Calculated properties

| compound | symmetry | system | functional | atomic volume [Å^3/atom] |
|---|---|---|---|---|
| Y2AuPd3 | P4mm | +1.5% uniaxial strain along [100] | PBEsol | 19 |
| Ba₄Rh₂AgAuN₂ | I4/mmm, No. 139 | - | PET-OMat-S (machine-learned potential) | 26 |
| AlB₅N₅Sb | P6̄m2, No. 187 | - | r²SCAN+rVV10 | 14 |
| ordered Cd₀.₈Zn₀.₂O | I4, No. 79 | - | r2SCAN | 13 |